ilmenite-type zinc metagermanate [R-3], substitutional niobium on the germanium site (NbGe), doped with 25% niobium
functional: WC
remark: doubtful
net spin moment of the cell: 0.360 μB
largest spin moment on one atom: 0.205 μB

WMoU2N8 [I4/mmm]
functional: SevenNet-0 (machine-learned potential)
volume: 11.1 Å³/atom